| crystal | symmetry | system | method | remark | result |
|---|---|---|---|---|---|
| orthorhombic TiSi2 | Cmcm, no. 63 | random substitution of silicon by titanium, defect-to-lattice-site ratio 12.1:100, corresponding to 18% of the silicon positions | PBEsol | a cell changed shape, which a film might not allow | minimum interatomic distance r_min for Ti-Ti pairs 2.54 angstrom; shortest Ti–Si distance 2.40 angstrom; minimum interatomic distance r_min for Si-Si pairs 2.33 angstrom |
| Al3Ti | I4/mmm | randomly placed Al atoms on Ti sites, D022 structure, 3.1 per 100 lattice sites, or 12% of the Ti sites | PBEsol | - | minimum interatomic distance r_min for Ti-Ti pairs 3.76 angstrom; shortest Ti–Al distance 2.67 angstrom; minimum interatomic distance r_min for Al-Al pairs 2.68 angstrom |